cubic ThMn4Sb12 (space group Im-3, cubic) was studied in DFT-r2SCAN, where its incompressibility equals 45 GPa.